Calculated properties

At the r²SCAN level, AlB2N3 (Cmc21) (at 8 GPa) shows a lattice constant a of 2.699 Å, a lattice parameter b of 14.53 Å, a c lattice constant of 4.313 Å, a D_calc of 3.560 g/cm³, an average nearest-neighbour interatomic distance of 1.598 Å and a shortest Al nearest-neighbour distance of 1.801 Å.

At the r²SCAN level, Si2O3H2 (R-3) (-1.2% uniaxial strain along [0001]) shows a calculated bandgap energy of 6.87 eV.